DFT results

compound	space group	functional	result
NbPt3Zn2	P4/mmm, No. 123	r²SCAN	ρλ product along the least favorable axis 12.1 ×10⁻¹⁶ Ω m²
Rb3UTe4	P2/c	r2SCAN+rVV10	mean Bader basin volume V_Bader of Rb 31.0 Å3; mean Bader basin volume V_Bader of U 22.5 Å3; mean Bader basin volume V_Bader of Te 54.7 Å3
AsCo3O8	C2/m, No. 12	r2SCAN+U	C44 89.3 GPa; C55 81.7 GPa; C66 73.3 GPa; C15 -22.1 GPa; C25 21.9 GPa; C35 1.1 GPa
RbCmTe4	P4/nbm, No. 125	r2SCAN+rVV10	CBM effective mass 0.78 mₑ